At the PBEsol ΔSCF on r2SCAN+rVV10 geometries level, a C atom (bonded to 2 H and 2 C; C-C 1.53 to 1.54 Å) of intact adsorbed BuPO3H2 on hydroxylated monoclinic HfO2(-111), with 2.3 terminal OH and 2.3 bridging OH per nm² (coverage 0.76 per nm²) (remark: not checked against measurements; at best metastable, as a reacted form is lower) shows a core-level C 1s binding-energy shift (relative to C bonded to 2 H and 2 C in gaseous BuPO3H2, 1.52 and 1.53 Å from its heavy neighbours) of -0.68 eV. According to r2SCAN ΔSCF, C on O's site next to interstitial H in alpha-quartz SiO2 (P3221) (charge -1, atom: C with 1 H at 1.09 Å and 2 Si at 1.73 Å, part of the defect) (remark: such values missed their lab check) has a core-level C 1s binding-energy shift (relative to C on Si's site at charge 0) of -12.08 eV, an initial-state part of the C 1s shift (relative to C on Si's site at charge 0) of -11.07 eV and a final-state (screening) part of the C 1s shift (relative to C on Si's site at charge 0) of -1.01 eV. At the RPBE ΔSCF on r2SCAN+rVV10 geometries level, a C atom (bonded to H and 2 C, and to Ru of the surface; one of 2 alike) of intact adsorbed thiophene on clean Ru(0001) surface (coverage 0.99 per nm²) (remark: not checked against measurements; at best metastable, as a reacted form is lower) shows a core-level C 1s binding-energy shift (relative to C bonded to H and 2 C in gaseous thiophene, after adding the adsorbate-free surface's work function) of -1.07 eV. At the HSE06 ΔSCF on r2SCAN+rVV10 geometries level, a C atom (in C6H15O3Si; bonded to 3 H and C; one of 3 alike) of the adsorbed product of the step Si-H* + Si(OEt)4 → Si-Si(OEt)3* + EtOH on H-terminated Si(100)-(2×1) (one H per dimer atom) (coverage 0.85 per nm²) (remark: not checked against measurements; the product may have lower forms) shows a core-level C 1s binding-energy shift (relative to C bonded to 3 H and C in gaseous Si(OEt)4) of -0.63 eV. At the HSE06 ΔSCF on r2SCAN+rVV10 geometries level, a C atom (in C10H14IrO4; bonded to O and 2 C; C-O 1.28 Å, C-C 1.40 to 1.50 Å; one of 2 alike) of the adsorbed product of the step O-H* + Ir(acac)3 → O-Ir(acac)2* + Hacac on hydroxylated α-Al$_2$O$_3$(0001) (15.3 bridging OH/nm²) (coverage 0.73 per nm²) (remark: not checked against measurements; the product may have lower forms; less sure, as electrons probably drifted into a level that the hole pulls down) shows a core-level C 1s binding-energy shift (relative to C bonded to O and 2 C in gaseous Ir(acac)3) of -0.63 eV. According to r2SCAN ΔSCF on r2SCAN+rVV10 geometries, a C atom (in C2H5; bonded to 3 H and C) of reacted GaEt3 (split into C4H10Ga (on O) and C2H5 (on Mo)) on p(2×1)-O/Mo(110) (0.5 ML, threefold hollow) (coverage 0.89 per nm²) (remark: not checked against measurements; other products may be lower) has a core-level C 1s binding-energy shift (relative to C bonded to 3 H and C in gaseous GaEt3, after adding the adsorbate-free surface's work function) of -0.98 eV, an initial-state part of the C 1s shift (relative to C bonded to 3 H and C in gaseous GaEt3, after adding the adsorbate-free surface's work function) of 1.31 eV and a final-state (screening) part of the C 1s shift (relative to C bonded to 3 H and C in gaseous GaEt3, after adding the adsorbate-free surface's work function) of -2.29 eV. At the r2SCAN ΔSCF on r2SCAN+rVV10 geometries level, a C atom (bonded to 2 H, C and S) of intact adsorbed EtSH on Ir(111)-(2×2) with 0.25 ML of O in fcc sites (coverage 0.98 per nm²) (remark: not checked against measurements) shows a core-level C 1s binding-energy shift (relative to C bonded to 2 H, C and S in gaseous EtSH, after adding the adsorbate-free surface's work function) of -1.03 eV, an initial-state part of the C 1s shift (relative to C bonded to 2 H, C and S in gaseous EtSH, after adding the adsorbate-free surface's work function) of 1.36 eV and a final-state (screening) part of the C 1s shift (relative to C bonded to 2 H, C and S in gaseous EtSH, after adding the adsorbate-free surface's work function) of -2.39 eV.